Simulation summary

Fe0.56Co0.27B0.17 amorphous alloy by r2SCAN (remark: a learned potential made the glass) => phonon heat capacity Cv(100 K) in the harmonic approximation 0.235 kJ/(kg K), phonon heat capacity Cv(150 K) in the harmonic approximation 0.330 kJ/(kg K), phonon heat capacity Cv(200 K) in the harmonic approximation 0.386 kJ/(kg K), phonon heat capacity Cv(250 K) in the harmonic approximation 0.420 kJ/(kg K), phonon heat capacity Cv(300 K) in the harmonic approximation 0.443 kJ/(kg K), phonon heat capacity Cv(400 K) in the harmonic approximation 0.468 kJ/(kg K)
a-As0.17Se0.83 by r2SCAN+rVV10 (remark: a learned potential made the glass) => phonon heat capacity Cv(100 K) in the harmonic approximation 0.229 kJ/(kg K), phonon heat capacity Cv(150 K) in the harmonic approximation 0.269 kJ/(kg K), phonon heat capacity Cv(200 K) in the harmonic approximation 0.288 kJ/(kg K), phonon heat capacity Cv(250 K) in the harmonic approximation 0.298 kJ/(kg K), phonon heat capacity Cv(300 K) in the harmonic approximation 0.304 kJ/(kg K), phonon heat capacity Cv(400 K) in the harmonic approximation 0.310 kJ/(kg K)
amorphous Sb5Se48Te47 by r2SCAN+rVV10 (remark: a learned potential made the glass) => phonon heat capacity Cv(100 K) in the harmonic approximation 0.193 kJ/(kg K), phonon heat capacity Cv(150 K) in the harmonic approximation 0.215 kJ/(kg K), phonon heat capacity Cv(200 K) in the harmonic approximation 0.225 kJ/(kg K), phonon heat capacity Cv(250 K) in the harmonic approximation 0.230 kJ/(kg K), phonon heat capacity Cv(300 K) in the harmonic approximation 0.233 kJ/(kg K), phonon heat capacity Cv(400 K) in the harmonic approximation 0.236 kJ/(kg K)
a-P0.05Se0.68S0.27 by r2SCAN+rVV10 (remark: a learned potential made the glass) => phonon heat capacity Cv(500 K) in the harmonic approximation 0.379 kJ/(kg K), phonon heat capacity Cv(600 K) in the harmonic approximation 0.382 kJ/(kg K)
a-Ta0.54Mg0.37Hf0.09O1.9 by r2SCAN+rVV10 (remark: a learned potential made the glass) => phonon heat capacity Cv(500 K) in the harmonic approximation 0.416 kJ/(kg K), phonon heat capacity Cv(600 K) in the harmonic approximation 0.432 kJ/(kg K)
a-Ge0.22Sb0.22Se0.56 by r2SCAN+rVV10 (remark: a learned potential made the glass) => phonon heat capacity Cv(100 K) in the harmonic approximation 0.208 kJ/(kg K), phonon heat capacity Cv(150 K) in the harmonic approximation 0.244 kJ/(kg K), phonon heat capacity Cv(200 K) in the harmonic approximation 0.261 kJ/(kg K), phonon heat capacity Cv(250 K) in the harmonic approximation 0.269 kJ/(kg K), phonon heat capacity Cv(300 K) in the harmonic approximation 0.274 kJ/(kg K), phonon heat capacity Cv(400 K) in the harmonic approximation 0.280 kJ/(kg K)
amorphous Si46Sn15Te39 by r2SCAN+rVV10 (remark: a learned potential made the glass) => phonon heat capacity Cv(500 K) in the harmonic approximation 0.298 kJ/(kg K), phonon heat capacity Cv(600 K) in the harmonic approximation 0.301 kJ/(kg K)
amorphous hafnium aluminum oxynitride (Al/(Hf+Al) = 0.18, N/(N+O) = 0.14) by r2SCAN+rVV10 (remark: a learned potential made the glass) => phonon heat capacity Cv(500 K) in the harmonic approximation 0.343 kJ/(kg K), phonon heat capacity Cv(600 K) in the harmonic approximation 0.356 kJ/(kg K)
a-Ge0.31Si0.38Se0.31 by r2SCAN+rVV10 (remark: a learned potential made the glass) => phonon heat capacity Cv(500 K) in the harmonic approximation 0.414 kJ/(kg K), phonon heat capacity Cv(600 K) in the harmonic approximation 0.419 kJ/(kg K)
a-Ag0.24Si0.1Sb0.13Se0.53 by r2SCAN+rVV10 (remark: a learned potential made the glass) => phonon heat capacity Cv(500 K) in the harmonic approximation 0.283 kJ/(kg K), phonon heat capacity Cv(600 K) in the harmonic approximation 0.285 kJ/(kg K)
Co0.55Sc0.06B0.3P0.09 amorphous alloy by r2SCAN (remark: a learned potential made the glass) => phonon heat capacity Cv(100 K) in the harmonic approximation 0.214 kJ/(kg K), phonon heat capacity Cv(150 K) in the harmonic approximation 0.325 kJ/(kg K), phonon heat capacity Cv(200 K) in the harmonic approximation 0.401 kJ/(kg K), phonon heat capacity Cv(250 K) in the harmonic approximation 0.452 kJ/(kg K), phonon heat capacity Cv(300 K) in the harmonic approximation 0.488 kJ/(kg K), phonon heat capacity Cv(400 K) in the harmonic approximation 0.532 kJ/(kg K)
a-Si0.44B0.37P0.19O1.91 by r2SCAN+rVV10 (remark: a learned potential made the glass) => phonon heat capacity Cv(100 K) in the harmonic approximation 0.287 kJ/(kg K), phonon heat capacity Cv(150 K) in the harmonic approximation 0.434 kJ/(kg K), phonon heat capacity Cv(200 K) in the harmonic approximation 0.562 kJ/(kg K), phonon heat capacity Cv(250 K) in the harmonic approximation 0.673 kJ/(kg K), phonon heat capacity Cv(300 K) in the harmonic approximation 0.769 kJ/(kg K), phonon heat capacity Cv(400 K) in the harmonic approximation 0.922 kJ/(kg K)
amorphous Hf50Mg50 oxide by r2SCAN+rVV10 (remark: a learned potential made the glass) => phonon heat capacity Cv(500 K) in the harmonic approximation 0.443 kJ/(kg K), phonon heat capacity Cv(600 K) in the harmonic approximation 0.458 kJ/(kg K)
a-Ti0.9Ge0.1Ox by r2SCAN+rVV10 (remark: a learned potential made the glass) => phonon heat capacity Cv(100 K) in the harmonic approximation 0.234 kJ/(kg K), phonon heat capacity Cv(150 K) in the harmonic approximation 0.381 kJ/(kg K), phonon heat capacity Cv(200 K) in the harmonic approximation 0.499 kJ/(kg K), phonon heat capacity Cv(250 K) in the harmonic approximation 0.590 kJ/(kg K), phonon heat capacity Cv(300 K) in the harmonic approximation 0.657 kJ/(kg K), phonon heat capacity Cv(400 K) in the harmonic approximation 0.744 kJ/(kg K)
amorphous silicon-boron-nitrogen-hydrogen (22 at.% Si, 27 at.% B, 27 at.% N and 24 at.% H, density 2.616 g/cm³) by r2SCAN+rVV10 (remark: a learned potential made the glass; the glass is under strong stress) => phonon heat capacity Cv(500 K) in the harmonic approximation 1.26 kJ/(kg K), phonon heat capacity Cv(600 K) in the harmonic approximation 1.39 kJ/(kg K)
a-Ta0.67Ge0.24Ba0.09O2.25 by r2SCAN+rVV10 (remark: a learned potential made the glass) => phonon heat capacity Cv(100 K) in the harmonic approximation 0.143 kJ/(kg K), phonon heat capacity Cv(150 K) in the harmonic approximation 0.205 kJ/(kg K), phonon heat capacity Cv(200 K) in the harmonic approximation 0.253 kJ/(kg K), phonon heat capacity Cv(250 K) in the harmonic approximation 0.290 kJ/(kg K), phonon heat capacity Cv(300 K) in the harmonic approximation 0.318 kJ/(kg K), phonon heat capacity Cv(400 K) in the harmonic approximation 0.356 kJ/(kg K)